Computed values

In4P2AsSb [Amm2] | DFT (PBE) | volume: 29.6 Å³/atom